Simulation summary

crystal  space group  system  method  remark  result
RbK2TlCl4  P2/m  sulfur dopant on a chlorine site (S_Cl) (next to 3 K, 1 Rb and 2 Tl), 1 in 16  DFT-PBEsol  -  net spin magnetisation per cell 1 μB; maximum atom-resolved spin moment 0.421 μB
Pt2SSe2Te  Pm  -  r2SCAN+D3(BJ)  -  a 5.229 Å; cell parameter along the b axis 3.764 Å; c-axis length 13.03 Å
LaRh6Se8  R-3  boron dopant on a selenium site (B_Se) (3-fold site), 1 in 16  r2SCAN-L  doubtful: it includes the strain energy of another functional's geometry  substitution energy 1.88 eV
(100)-oriented Ca2ZrO4 surface  Pbam  8.5 Å film  hybrid DFT (HSE06)  -  average nearest-neighbor distance ⟨dNN⟩ 2.126 Å; distance between the top and bottom atomic planes of the slab 8.037 Å; min. internuclear distance 1.955 Å
Ni10HgAu  C2/m  -  DFT-PBEsol  -  electronic density of states near the Fermi level (within about 0.4 eV) 1.499 states/eV per atom; spin polarisation near the Fermi level -56.51 %; Hill shear modulus 79.11 GPa; Hill-averaged Young's modulus 210.4 GPa; maximum zone-centre vibrational frequency of the computational cell 281.8 cm⁻¹; maximum atom-resolved spin moment 0.571 μB
Y3Pt4Ge4  C2/m  neutral native yttrium interstitial (Y_i), 33-atom cell  DFT (r2SCAN)  -  electronic density of states near the Fermi level (within about 0.4 eV) 0.351 states/eV per atom
Ni2MnFe  P4/mmm  -  DFT (LDA)  doubtful: the cell and its end members may not have kept one structure  ΔH_mix relative to NiFe (P4/mmm) and NiMn (P4/mmm) -41.96 meV/atom
Cs2TaSI5  I4mm  phosphorus dopant on a sulfur site (P_S), 1 in 4  hybrid DFT (HSE06)  -  computed width of the largest electronic gap close to EF 0.902 eV; net spin magnetisation per cell 1 μB; maximum atom-resolved spin moment 0.259 μB
(101)-oriented BaBiS2F surface  P4/nmm  11.8 Å film  vdW-DF3-opt1  -  ionization potential (IP) 4.20 eV
VWSn  I4/mmm  (101) surface, 12.5 Å film  hybrid DFT (HSE06)  -  computed band-gap energy 0.00 eV
MgZn2S2Te  Imm2  -  DFT-PBEsol  without LO-TO splitting  highest Γ-point phonon frequency 342 cm⁻¹
Pt6Ni5Al  C2/m  (100) surface, 6.5 Å film  DFT (r2SCAN)  -  net spin moment 0.52 μ_B/atom